First-principles data

Compound & Symmetry & System & Method & Cell volume per atom [A^3/atom] \\
\hline
Cs2Rh2NiS4 & Cmme & -0.8% biaxial strain in the (001) plane & HSE06 & 25 \\
Ta-Co-Ni compound Ta₄CoNi & Cccm, orthorhombic & - & r2SCAN & 15 \\